| Crystal | Symmetry | Theory | Remark | InAl3O6–InGa3O6 mixing energy (R3 endmembers as reference) [meV per atom] |
|---|---|---|---|---|
| InAlGa2O6 | R3, #146 | HSE06 hybrid DFT | doubtful: it includes the strain energy of another functional's geometry | 1.975 |